DFT results

According to DFT (r2SCAN), the (12-1) surface of Ca2FeSbO6 (space group P21/m) has a surface energy of 1.3 J/m². According to DFT (r2SCAN), the (101) surface plane of Ca2Pd2Cd (space group #15) has a surface energy of 0.8 J/m². At the DFT (r2SCAN) level, the (11-23) surface plane of MnCo3Si4 (space group #146) shows a surface energy of 1.9 J/m². At the DFT (r2SCAN) level, the (103) surface plane of Nb3C2 (space group #70) shows a surface energy of 2.2 J/m².